Calculated properties

| Crystal | Space group | Functional | Remark | Net moment [μB/atom] |
|---|---|---|---|---|
| rhombohedral Cu1 Ga1 Ge4 Ni4 Ti5 | R3m | hybrid DFT (HSE06) | - | 0.00 |
| tetragonal Pd5CuBe3 intermetallic | I4mm | DFT (r2SCAN) | - | 0.00 |
| Ge2N3H | P63/m | DFT (r2SCAN) | - | 0.00 |
| orthorhombic potassium tin phosphide K2SnP2 | Ibam | r2SCAN+rVV10 | - | 0.00 |
| cubic LaIr2 intermetallic | Fd-3m | DFT (r2SCAN) | - | 0.00 |
| Ra2ZrSi2O8 | C2/m | DFT (r2SCAN) | - | 0.00 |
| rhombohedral molybdenum rhenium boride MoRe2B6 | R-3m | DFT (r2SCAN) | - | 0.00 |
| clinopyroxene ZnSiO3 | C2/c | DFT (r2SCAN) | - | 0.00 |
| tetragonal Ge1 Hg1 K2 Te4 | I-42m | DFT (r2SCAN) | - | 0.00 |
| trigonal scandium aluminum nitride ScAl3N4 | P3m1 | DFT (r2SCAN) | - | 0.00 |
| orthorhombic Ge3 N2 O3 | Cmc21 | DFT (r2SCAN) | - | 0.00 |
| hexagonal zinc tungsten nitride ZnWN2 | P63/mmc | hybrid DFT (HSE06) | - | 0.00 |
| hexagonal H1 Na3 Te1 | P63/mmc | DFT (r2SCAN) | - | 0.00 |
| cubic LiCa2Al intermetallic | Fm-3m | DFT (r2SCAN) | - | 0.00 |
| trigonal tantalum iridium antimonide Ta9IrSb2 | P-3c1 | r2SCAN+rVV10 | - | 0.00 |
| monoclinic Ba2 O6 Pb1 Sb1 | C2/m | DFT (r2SCAN) | - | 0.00 |
| monoclinic Bi1 F1 O4 W1 | P21/c | r2SCAN+rVV10 | - | 0.00 |
| orthorhombic YCoSn intermetallic | Pnma | DFT (r2SCAN) | - | 0.00 |
| monoclinic calcium platinum oxide CaPtO3 | P21/m | DFT (r2SCAN) | - | 0.00 |
| triclinic mercury rhenium selenide Hg3Re8Se16 | P-1 | r2SCAN+rVV10 | - | 0.00 |
| monoclinic Ba1 Ge1 Mg1 N3 Na1 | C2/m | DFT (r2SCAN) | - | 0.00 |
| tetragonal Ge1 Si2 | I41/amd | r2SCAN+rVV10 | - | 0.00 |
| cubic bismuth rhodium oxide Bi3Rh3O11 | Pn-3 | DFT (r2SCAN) | the magnetic order is undecided | 0.00 |
| hexagonal Rh3Sn2Bi intermetallic | P6/mmm | DFT (r2SCAN) | - | 0.00 |
| trigonal cobalt copper aluminum silicide Co3CuAl4Si2 | P-3m1 | DFT (r2SCAN) | - | 0.00 |
| orthorhombic LaNi2CuZn2 intermetallic | Cmmm | DFT (PBEsol) | - | 0.00 |
| rhombohedral B4 S1 Sc3 | R-3m | DFT (r2SCAN) | - | 0.00 |
| tetragonal magnesium copper silver antimonide Mg2CuAgSb2 | I-4c2 | r2SCAN+rVV10 | - | 0.00 |
| tetragonal calcium copper oxide CaCu2O4 | I41/a | DFT (r2SCAN) | - | 0.00 |
| rhombohedral gallium tin vanadium oxide GaSn2VO6 | R3 | DFT (r2SCAN) | the magnetic order is undecided | 0.20 |
| In4Ta4MoSe10 | P-3m1 | rev-vdW-DF2 | - | 0.00 |
| trigonal strontium bismuth oxide SrBi2O6 | P-31m | r2SCAN+rVV10 | - | 0.00 |